First-principles data

Compound; Space group; System; experimental value; Theory; Remark; Result
W6Pb2GeP3; Cmm2; -; -; PET-OMAD-S (machine-learned potential); -; "polycrystalline transverse sound velocity 2.490 km s⁻¹; θ_D^el 321.3 K"
Ca₂AsPS₆; R3; +0.5% equibiaxial strain in (0001); -; HSE06+D3; -; cell volume per atom 25.3 A^3/atom
Ca2SiSe2S2; Cc; -; -; r²SCANh; -; computed E_gap 3.84 eV
Y3GaN; Pm-3m; -; -; DFT-LDA; -; "DOS near E_F (about ±0.2 eV) 0.340 states/eV per atom; arithmetic mean of the Voigt and Reuss shear moduli 74.13 GPa; Hill-averaged Young's modulus 179.5 GPa; elastic constant C11 224.7 GPa; elastic constant C12 42.62 GPa; elastic constant C44 64.59 GPa"
AuAlS2; R-3m; -; -; HSE; -; ΔH_f -0.83 eV/atom
Ba3SrSSe3; Pmmm; -; -; GGA-PBEsol; -; ΔH_f -2.08 eV/atom
MoPt2-type WPt₂; -; P = 8 GPa; -; AM05; -; "DOS near E_F (about ±0.2 eV) 0.528 states/eV per atom; average band velocity magnitude at E_F 5.906 10⁵ m/s"
SnPtS₂Se₂; P3̄m1; -2% equibiaxial strain in (0001); -; rVV10; without LO-TO splitting; maximum zone-center phonon frequency (no LO-TO splitting) 319 1/cm
Pb₃SrO₄; Pm3̄m; -; -; TM; -; computed E_gap 0.00 eV
GeSi7; Cm; -2.4% biaxial strain in the (001) plane, other dimensions held; -; Tersoff (force field); without LO-TO splitting; maximum zone-center phonon frequency (no LO-TO splitting) 567 1/cm
Sn₂SSe; I4₁/amd; -; -; r²SCAN; without LO-TO splitting; maximum zone-center phonon frequency (no LO-TO splitting) 162 1/cm
TiO2; C2/m; -; TiO2 (anatase, I41/amd): smallest direct gap = 3.5 eV; HSEsol; -; computed lowest direct bandgap 4.220 eV
Ti2BiSb3; Fmm2; -; -; HISS; -; cell volume per atom 21.6 A^3/atom
Pb₄HgS₃Se₂; R3m; -; -; HSE; -; cell volume per atom 26.6 A^3/atom
ZnRh₂Ga; Fm3̄m; -; -; GGA-PBEsol; without LO-TO splitting; maximum zone-center phonon frequency (no LO-TO splitting) 223 1/cm
Sc₂InTe₂S₂; C2/m; -; -; HSE; doubtful: it relaxed to a cell whose proportions differ from the given one's by over 8%; ΔH_f -1.33 eV/atom
Cu₂CdSiTe₂S₂; Fmm2; -; -; HSE; -; "ω_max(Γ) of the simulation cell 458.3 1/cm; energy relative to the composition-weighted average of Cu₂CdSiS₄ and Cu₂CdSiTe₄ in their I4̄2m forms 54.16 meV per atom"
Cu2CdI4; I-42m; -; -; PET-MAD-S 1.6 (machine-learned potential); -; B_0 22 GPa
NaZn2AlSe3S; Cm; -; -; r²SCAN+D4; -; electron band mass 0.19 m_e
ScBi₃S₆; R3̄; -; -; r²SCAN+SOC; doubtful: it includes the strain energy of another functional's geometry; ΔH_f -0.75 eV/atom
YZn₃Ru₂; Cmmm; using the YZn₃Co₂ cell parameters; -; EV93; -; DOS near E_F (about ±0.2 eV) 0.493 states/eV per atom
MnO; Cmc21; -2% biaxial strain in the (001) plane; unstrained MnO (phase not stated): ordered moment = 4.58 μB (for Mn, type-II antiferromagnetic phase); HSE; -; "ω_max(Γ) of the simulation cell 522.9 1/cm; maximum site-projected spin moment 4.192 μ_B; E(ε) − E(0) 4.872 meV per atom; mean in-plane normal stress in the tension-positive convention -2.981 GPa"
Hf2CuH2; I4/mmm; -; -; SevenNet-0 (machine-learned potential); doubtful: it relaxed to a cell whose proportions differ from the given one's by over 8%; "elastic constant C44 33.39 GPa; ν_VRH 0.417; polycrystalline P-wave velocity 3.547 km s⁻¹; polycrystalline transverse sound velocity 1.340 km s⁻¹; θ_D^el 197.2 K"
V₃Ru; Immm; -; -; DFT-LDA; doubtful: it includes the strain energy of another functional's geometry; ΔH_f -0.27 eV/atom